Calculated properties

DFT (LDA) gives a (100) film of nickel disulphide (about 9 Å thick) a WF of 5.1 eV. DFT-HSE06 predicts that a (001)-oriented surface of NbNiAs (Pnma) (14.4 Å film) has a WF of 4.0 eV.